In<sub>2</sub>B<sub>2</sub>N<sub>3</sub>As in Pmm2 | HSE | volume 13.8 Å³ per atom
KVCl<sub>6</sub> in R-3 | DD-PBE0 | calculated band gap 2.38 eV